We ran SevenNet-l3i5 (machine-learned potential) on MnSi2 (P4/mmm) and found that its c44 is 26.99 GPa, its isotropic Poisson ratio (VRH) is 0.427, its longitudinal wave velocity of the polycrystalline aggregate is 7.382 km/s, its isotropic aggregate V_S is 2.632 km/s and its θ_D from elastic constants is 378.8 K.
We ran r²SCAN on Nb4Ta3Mo2 (P-3m1) (on the lattice of Nb4W3Mo2) (remark: without LO-TO splitting) and found that its ω_max(Γ) is 233 cm-1.
When SnSi3 (Cmcm) ((100) biaxial strain, ε = -0.75%) is calculated with GGA-PBEsol (remark: doubtful), the strain energy is 0.983 meV atom⁻¹.
We ran r²SCAN on Zn2Hg2SeTe3 (Pmm2) and found that its formation enthalpy is -0.40 eV atom⁻¹.
We ran DFT-LDA on BiInS3 (Cmc21) and found that its formation enthalpy is -0.52 eV atom⁻¹.
When CaLa2Ru (R-3m) is calculated with BLYP (remark: doubtful: it includes the strain energy of another functional's geometry), the formation enthalpy is -0.25 eV atom⁻¹.
We ran PBE0 on Sc3In2Al2N7 (R-3m) and found that its V/N is 10.7 Å³/atom.
When TeO2 (Fdd2) (shear strain of +3% between the [100] and [010] directions) is calculated with GGA-PBEsol (remark: doubtful: it relaxed to a cell whose proportions differ from the given one's by over 8%), the strain energy is 4.353 meV atom⁻¹ and the σ_shear is 3.011 GPa.